Calculated properties

| compound | space group | functional | V/N [Å³/atom] |
|---|---|---|---|
| As2SnSe5 | P1 | r2SCAN+D3(BJ) | 31 |
| VPd3Cu2 | P4/mmm | DFT (r2SCAN) | 13 |